Relaxed structures from a DFT study of RuCp2 adsorbed on InP(100)-(2×2), ending in P dimers with one H each

They can include metastable forms and reference structures, such as a clean host or a free molecule. Learned potentials proposed many of the starting structures, and made any amorphous part.

A slab (C10H18In32P40Ru), relaxed in r2SCAN+rVV10 with the first 36 atoms held:
101
Lattice="11.7716 0 0 0 11.7716 0 0 0 35" pbc="T T F"
H 9.888 3.954 5
H 4.827 4.875 5
H 4.002 9.84 5
H 10.713 10.761 5
P 0.841 0.858 5.992
P 7.988 2.084 5.992
P 6.727 6.744 5.992
P 2.102 7.97 5.992
P 9.548 3.659 6.342
P 5.167 5.169 6.342
P 3.662 9.545 6.342
P 11.052 11.055 6.342
In 8.865 0.208 7.516
In 11.735 2.735 7.516
In 6.096 2.969 7.502
In 8.619 5.86 7.502
In 2.979 6.093 7.516
In 5.849 8.621 7.516
In 0.21 8.854 7.502
In 2.733 11.746 7.502
P 4.414 1.472 8.81
P 10.3 7.357 8.81
P 1.472 4.414 8.851
P 7.357 10.3 8.851
P 7.357 4.414 9.139
P 1.472 10.3 9.139
P 10.3 1.472 9.177
P 4.414 7.357 9.177
In 0 0 10.48
In 5.886 0 10.48
In 2.943 2.943 10.48
In 8.829 2.943 10.48
In 0 5.886 10.48
In 5.886 5.886 10.48
In 2.943 8.829 10.48
In 8.829 8.829 10.48
P 4.47 4.343 11.947
P 10.245 4.487 11.944
P 10.356 10.229 11.947
P 4.359 10.372 11.944
P 1.544 1.415 11.958
P 7.286 1.526 11.957
P 7.43 7.301 11.958
P 1.399 7.413 11.958
In 0.007 2.963 13.241
In 2.935 5.866 13.245
In 5.894 8.851 13.242
In 8.821 11.751 13.246
In 2.971 0.003 13.594
In 5.859 2.936 13.594
In 8.859 5.891 13.594
In 11.744 8.823 13.595
P 10.299 1.475 14.61
P 4.415 7.36 14.609
P 1.47 4.412 14.655
P 7.355 10.301 14.658
P 7.361 4.413 15.135
P 1.471 10.301 15.138
P 4.417 1.467 15.184
P 10.3 7.358 15.187
In 11.699 0.256 16.336
In 8.897 2.687 16.343
In 5.825 6.141 16.33
In 3.013 8.575 16.338
In 2.687 3.001 16.37
In 0.256 5.818 16.374
In 8.573 8.898 16.377
In 6.144 11.706 16.382
P 11.042 3.664 17.525
P 3.683 5.156 17.502
P 5.156 9.547 17.526
P 9.565 11.047 17.522
P 8.009 0.841 17.895
P 0.827 2.097 17.888
P 2.128 6.72 17.876
P 6.712 7.98 17.889
H 10.393 7.591 18.574
H 1.213 10.27 18.567
H 4.029 4.844 18.839
H 9.938 10.708 18.846
H 10.694 3.982 18.86
H 4.809 9.865 18.862
C 1.209 10.234 19.649
C 10.409 7.619 19.656
H 2.709 8.632 20.099
H 11.499 0.048 20.21
H 0.229 6.127 20.167
H 8.816 9.115 20.155
C 11.253 6.831 20.499
C 9.584 8.434 20.49
C 2.014 9.375 20.46
C 0.413 11.046 20.516
Ru 11.686 8.938 20.836
C 9.92 8.153 21.848
C 1.714 9.655 21.827
C 10.948 7.162 21.854
C 0.724 10.685 21.861
H 11.417 6.739 22.729
H 9.469 8.606 22.718
H 2.156 9.171 22.683
H 0.292 11.121 22.748

A slab (C10H18In32P40Ru), relaxed in r2SCAN+rVV10 with the first 36 atoms held:
101
Lattice="11.7716 0 0 0 11.7716 0 0 0 35" pbc="T T F"
H 9.888 3.954 5
H 4.827 4.875 5
H 4.002 9.84 5
H 10.713 10.761 5
P 0.841 0.858 5.992
P 7.988 2.084 5.992
P 6.727 6.744 5.992
P 2.102 7.97 5.992
P 9.548 3.659 6.342
P 5.167 5.169 6.342
P 3.662 9.545 6.342
P 11.052 11.055 6.342
In 8.865 0.208 7.516
In 11.735 2.735 7.516
In 6.096 2.969 7.502
In 8.619 5.86 7.502
In 2.979 6.093 7.516
In 5.849 8.621 7.516
In 0.21 8.854 7.502
In 2.733 11.746 7.502
P 4.414 1.472 8.81
P 10.3 7.357 8.81
P 1.472 4.414 8.851
P 7.357 10.3 8.851
P 7.357 4.414 9.139
P 1.472 10.3 9.139
P 10.3 1.472 9.177
P 4.414 7.357 9.177
In 0 0 10.48
In 5.886 0 10.48
In 2.943 2.943 10.48
In 8.829 2.943 10.48
In 0 5.886 10.48
In 5.886 5.886 10.48
In 2.943 8.829 10.48
In 8.829 8.829 10.48
P 4.473 4.339 11.948
P 10.244 4.486 11.943
P 10.352 10.231 11.947
P 4.361 10.372 11.943
P 1.545 1.416 11.959
P 7.285 1.526 11.957
P 7.428 7.303 11.96
P 1.402 7.41 11.955
In 0.006 2.963 13.241
In 2.937 5.863 13.241
In 5.899 8.857 13.246
In 8.812 11.746 13.249
In 2.983 0.013 13.593
In 5.856 2.928 13.6
In 8.851 5.883 13.593
In 11.745 8.82 13.587
P 10.293 1.475 14.604
P 4.418 7.359 14.603
P 1.47 4.414 14.654
P 7.339 10.316 14.675
P 7.357 4.402 15.143
P 1.483 10.299 15.119
P 4.419 1.467 15.204
P 10.298 7.352 15.173
In 11.712 0.247 16.306
In 5.813 6.133 16.329
In 3.022 8.584 16.328
In 8.892 2.67 16.351
In 2.687 3.018 16.38
In 0.251 5.822 16.367
In 8.573 8.886 16.36
In 6.144 11.713 16.436
P 11.045 3.654 17.517
P 3.654 5.195 17.517
P 5.172 9.525 17.539
P 9.594 11.024 17.498
P 8.048 0.813 17.917
P 0.824 2.081 17.869
P 2.102 6.757 17.877
P 6.729 7.958 17.882
H 5.069 2.836 18.204
H 3.614 0.606 18.71
H 4.002 4.863 18.849
H 9.96 10.7 18.827
H 10.711 3.964 18.859
H 4.823 9.818 18.878
C 5.128 2.222 19.091
C 4.378 1.03 19.347
H 1.824 4.224 19.878
C 6.013 2.436 20.19
H 6.72 3.245 20.285
C 4.811 0.506 20.604
C 2.236 3.836 20.798
Ru 3.955 2.483 20.92
C 5.82 1.374 21.122
H 1.094 1.938 21.083
H 4.436 11.385 21.081
C 1.841 2.628 21.444
H 3.754 5.382 21.366
C 3.258 4.448 21.585
H 6.347 1.244 22.055
C 2.617 2.492 22.635
C 3.495 3.616 22.721
H 2.557 1.68 23.343
H 4.211 3.803 23.507

A slab (C10H18In32P40Ru), relaxed in r2SCAN+rVV10 with the first 36 atoms held:
101
Lattice="11.7716 0 0 0 11.7716 0 0 0 35" pbc="T T F"
H 9.888 3.954 5
H 4.827 4.875 5
H 4.002 9.84 5
H 10.713 10.761 5
P 0.841 0.858 5.992
P 7.988 2.084 5.992
P 6.727 6.744 5.992
P 2.102 7.97 5.992
P 9.548 3.659 6.342
P 5.167 5.169 6.342
P 3.662 9.545 6.342
P 11.052 11.055 6.342
In 8.865 0.208 7.516
In 11.735 2.735 7.516
In 6.096 2.969 7.502
In 8.619 5.86 7.502
In 2.979 6.093 7.516
In 5.849 8.621 7.516
In 0.21 8.854 7.502
In 2.733 11.746 7.502
P 4.414 1.472 8.81
P 10.3 7.357 8.81
P 1.472 4.414 8.851
P 7.357 10.3 8.851
P 7.357 4.414 9.139
P 1.472 10.3 9.139
P 10.3 1.472 9.177
P 4.414 7.357 9.177
In 0 0 10.48
In 5.886 0 10.48
In 2.943 2.943 10.48
In 8.829 2.943 10.48
In 0 5.886 10.48
In 5.886 5.886 10.48
In 2.943 8.829 10.48
In 8.829 8.829 10.48
P 4.472 4.342 11.943
P 10.242 4.489 11.949
P 10.355 10.226 11.943
P 4.363 10.369 11.948
P 1.542 1.418 11.955
P 7.287 1.525 11.959
P 7.43 7.302 11.957
P 1.399 7.411 11.958
In 0.005 2.963 13.242
In 2.938 5.864 13.24
In 5.901 8.852 13.25
In 8.815 11.74 13.244
In 2.969 0.006 13.587
In 5.864 2.944 13.593
In 8.857 5.899 13.601
In 11.731 8.812 13.592
P 10.296 1.464 14.601
P 4.422 7.351 14.607
P 1.475 4.412 14.653
P 7.374 10.282 14.674
P 7.357 4.424 15.145
P 1.461 10.296 15.117
P 4.417 1.474 15.173
P 10.296 7.358 15.205
In 11.693 0.238 16.325
In 8.9 2.688 16.326
In 3 8.577 16.309
In 2.692 3.004 16.367
In 0.256 5.805 16.379
In 5.821 6.155 16.354
In 8.567 8.883 16.434
In 6.14 11.71 16.36
P 11.06 3.624 17.509
P 3.667 5.171 17.521
P 5.118 9.573 17.499
P 9.544 11.068 17.539
P 7.986 0.864 17.883
P 0.841 2.063 17.872
P 2.115 6.744 17.873
P 6.665 8.013 17.919
H 9.624 5.952 18.16
H 10.712 3.96 18.84
H 11.015 8.193 18.775
H 4.753 9.899 18.827
H 4.002 4.86 18.862
H 9.893 10.774 18.878
C 9.535 6.529 19.069
C 10.249 7.728 19.382
H 1.104 4.579 19.843
C 8.637 6.25 20.143
H 7.95 5.42 20.195
C 9.781 8.194 20.649
C 0.668 4.925 20.769
Ru 10.684 6.228 20.908
H 1.756 6.841 21.132
C 8.787 7.281 21.117
H 10.123 9.078 21.166
H 10.956 3.322 21.263
C 11.423 4.261 21.519
C 1.022 6.121 21.46
H 8.24 7.361 22.043
C 0.225 6.197 22.642
C 11.147 5.049 22.678
H 10.426 4.816 23.446
H 0.253 6.987 23.377

A slab (C10H18In32P40Ru), relaxed in r2SCAN+rVV10 with the first 36 atoms held:
101
Lattice="11.7716 0 0 0 11.7716 0 0 0 35" pbc="T T F"
H 9.888 3.954 5
H 4.827 4.875 5
H 4.002 9.84 5
H 10.713 10.761 5
P 0.841 0.858 5.992
P 7.988 2.084 5.992
P 6.727 6.744 5.992
P 2.102 7.97 5.992
P 9.548 3.659 6.342
P 5.167 5.169 6.342
P 3.662 9.545 6.342
P 11.052 11.055 6.342
In 8.865 0.208 7.516
In 11.735 2.735 7.516
In 6.096 2.969 7.502
In 8.619 5.86 7.502
In 2.979 6.093 7.516
In 5.849 8.621 7.516
In 0.21 8.854 7.502
In 2.733 11.746 7.502
P 4.414 1.472 8.81
P 10.3 7.357 8.81
P 1.472 4.414 8.851
P 7.357 10.3 8.851
P 7.357 4.414 9.139
P 1.472 10.3 9.139
P 10.3 1.472 9.177
P 4.414 7.357 9.177
In 0 0 10.48
In 5.886 0 10.48
In 2.943 2.943 10.48
In 8.829 2.943 10.48
In 0 5.886 10.48
In 5.886 5.886 10.48
In 2.943 8.829 10.48
In 8.829 8.829 10.48
P 4.473 4.34 11.948
P 10.245 4.484 11.944
P 10.354 10.232 11.948
P 4.359 10.373 11.944
P 1.542 1.417 11.96
P 7.286 1.528 11.956
P 7.429 7.301 11.959
P 1.402 7.411 11.955
In 0.001 2.96 13.248
In 2.936 5.863 13.242
In 5.895 8.853 13.241
In 8.826 11.761 13.248
In 2.979 0.012 13.593
In 5.869 2.941 13.599
In 8.85 5.88 13.593
In 11.746 8.821 13.588
P 10.283 1.491 14.628
P 4.413 7.361 14.605
P 1.471 4.412 14.654
P 7.355 10.31 14.652
P 1.475 10.303 15.123
P 4.427 1.473 15.19
P 7.361 4.411 15.155
P 10.302 7.346 15.172
In 11.709 0.254 16.32
In 5.806 6.143 16.337
In 3.01 8.581 16.328
In 8.579 8.888 16.347
In 8.893 2.692 16.398
In 2.695 3.011 16.369
In 0.248 5.81 16.372
In 6.16 11.715 16.389
P 11.068 3.645 17.543
P 3.648 5.183 17.52
P 5.162 9.55 17.514
P 9.583 11.021 17.501
P 8.034 0.809 17.918
P 0.852 2.075 17.882
P 2.097 6.748 17.879
P 6.722 7.987 17.866
H 6.073 3.844 18.245
H 8.278 5.348 18.713
H 9.941 10.691 18.83
H 10.741 3.954 18.883
H 4.017 4.876 18.853
H 4.818 9.849 18.856
C 6.702 3.801 19.123
C 7.879 4.579 19.36
H 4.565 6.998 19.922
C 6.523 2.915 20.228
H 5.732 2.189 20.336
C 8.429 4.164 20.613
C 5.005 6.627 20.836
Ru 6.437 4.974 20.95
H 6.857 7.86 21.023
C 7.592 3.136 21.145
H 9.318 4.562 21.078
C 6.216 7.093 21.428
H 3.553 5.055 21.497
C 4.469 5.599 21.669
H 7.744 2.615 22.077
C 6.43 6.355 22.63
C 5.351 5.43 22.78
H 7.263 6.471 23.306
H 5.226 4.727 23.59
